{"formula": "splitting of surface-bound SiH4 into adsorbed SiH3 and one hydrogen adatom on the silicon-terminated (112) face of tetragonal MoSi2 precovered with 6.5 iodine atoms per square nanometer", "case": "surface cell area 1.24 nm²", "xc": "r²SCAN+rVV10//rev-vdW-DF2", "remark": "the same calculation in rev-vdW-DF2 missed its lab check on clean surfaces' barriers; the surface itself rearranges; the layer has a lower arrangement that the search missed", "intrinsic activation energy of the surface step, from the adsorbed reactant [eV]": 1.18}
{"formula": "amorphous In-Ga-O with In:Ga = 1:1", "case": "Ga atom (with a share of the trapped electrons; neighbours O at 1.89, 1.93 and 1.96 Å; nearest metal In at 2.77 Å; 1.69 Å from the defect) at an O vacancy with one H 3.2 Å away (charge -1; as H on metal; the missing O was bonded to 3 In and 1 Ga; the metals nearest to the vacant site are Ga at 1.7 Å, In at 1.8 Å, In at 2.5 Å, Ga at 3.6 Å and Ga at 3.7 Å)", "xc": "r²SCAN ΔSCF", "remark": "not checked against measurements; a learned potential made the glass; metals trap two of the electrons, and in HSE06 such forms are almost never as stable as charge +1; without the cell's charged background, about 0.2 eV higher per unit of positive charge", "Ga 2p XPS binding energy shift vs. the mean over Ga atoms in the defect-free film [eV]": -0.47}
{"formula": "corundum (alumina)", "case": "defect pair of interstitial oxygen and interstitial oxygen (O_i–O_i), charge +2, C1 symmetry, local vibrational mode: the highest of 2, mainly a stretch of O-O", "xc": "HSE06 at r²SCAN's lattice", "remark": "its lab check passed, but had no case like this", "harmonic frequency ω [cm-1]": 1311}
{"formula": "aqueous conversion of [Bi(H3SiO4)2(H2O)3]⁺ (roughly square pyramidal, singlet, ligand bound by 2 O, protonated at O ×6) to [Bi(H3SiO4)2(H2O)2]⁺ (seesaw, singlet, ligand bound by 2 O, protonated at O ×6)", "case": "balanced by liquid water; ligand, in any protonation state: silicate", "xc": "LC-ωPBE-D3(BJ)/SMD//B3LYP-D4 with no outer waters", "remark": "not checked against measurements", "standard Gibbs energy difference (products − reactants) at 25 °C [kJ/mol]": 12.4}
{"formula": "second intermediate in the aqueous oxidation of the Ge-Sn bond of GeF3-SnH3 (a cluster model of GeSn) by HO2⁻", "case": "3 further explicit waters, etchant at 1 mol/L, multistep oxidation; at this point: adduct", "xc": "B3LYP-D4/C-PCM", "length of the Ge–Sn bond to the leaving group [Å]": 2.639}
{"formula": "gas-phase Pt(OH)(hfac) → Pt(OH) + hfac", "case": "hfac: hexafluoroacetylacetonato", "xc": "B2GP-PLYP-D3(BJ)//ωB97X-D3(BJ)", "remark": "not checked against measurements", "0 K bond dissociation energy [eV]": 3.75}
{"formula": "a Ga dangling bond (backed by two Sb and one O) near the interface of Al2O3 on Ga-terminated GaSb(001)", "case": "0.2 Å into the GaSb from interface 1, the upper cation-terminated (001) face of GaSb against Al2O3, total charge 0, reaction: Ga• + H2O → Ga-OH + H", "xc": "HSE06 + transition-state theory with a kT/h prefactor", "remark": "one path at one site in one model; the released atom ends up bonded, not free; more than one step, with one saddle converged; the products have a lower arrangement; not checked against measurements", "log10 of the ZPE-corrected reverse rate constant in s⁻¹ at 125 °C": 2.1, "log10 of the ZPE-corrected reverse rate constant in s⁻¹ at 400 °C": 6.8}
{"formula": "am-InGaZnO4 with a surface OH concentration of 6.9 per nm²", "case": "N atom (bonded to 2 C and Hf; one of 2 alike) of intact adsorbed HfCp(NMe2)3, surface coverage 0.86 nm⁻²", "xc": "PBEsol ΔSCF on r²SCAN+rVV10 geometries", "remark": "not checked against measurements; one small patch, and a learned potential made the glass; the surface is metastable, as it has a lower form", "N 1s CLS referenced to N bonded to 2 C and Hf in free CpHf(NMe2)3, average of 3 like atoms [eV]": -0.35}